Calculated properties

O_S substitution with a neighbouring V_S on the far side of free-standing 1L 2H-MoS2 / DFT-HSE06 (remark: a lower bound, as the guest's own compounds aren't counted; not checked against measurements) / E_form of the neutral defect, Mo-rich, O reference: O2 gas -1.10 eV / E_form of the neutral defect, S-rich, O reference: O2 gas 1.82 eV